Computed values

At the r2SCAN-D4//PBE0-D3(BJ) level, the gas-phase reaction NbF4(NHtBu) → NbF4 + NHtBu (remark: not checked against measurements) shows an enthalpy of bond dissociation at 298 K of 321.6 kJ/mol. According to rev-vdW-DF2, an adlayer of SiCl on Si-terminated Mo5Si3(110) (1.01 nm² cell) (remark: not checked against measurements; at best metastable in rev-vdW-DF2) has a coverage-dependent average formation energy per adsorbate, θ = 9.9 nm⁻², relative to SiH4, HCl and H2 in the gas phase of -1.03 eV. At the a collision-limit estimate on ωB97M-V//PBE0-D3(BJ) level, the gas-phase reaction Fe(C6H6)(cod) → Fe(C6H6) + cod (cod: 1,5-cyclooctadiene) (remark: not checked against measurements; the functionals disagree widely; spin-contaminated) shows a log10 of the upper limit to the high-pressure-limit rate constant (s⁻¹) at 200 °C of -1.3, a log10 of the upper limit to the high-pressure-limit rate constant (s⁻¹) at 300 °C of 2.6 and a log10 of the upper limit to the high-pressure-limit rate constant (s⁻¹) at 400 °C of 5.3. At the CCSD(T)//ωB97X-D3(BJ) level, the electron-induced heterolytic cleavage WCl2Br2 → WClBr2⁺ + Cl⁻ in the gas phase (remark: not checked against measurements; a ground state's spin is unsure) shows a thermochemical threshold E_th(0 K) of 8.32 eV.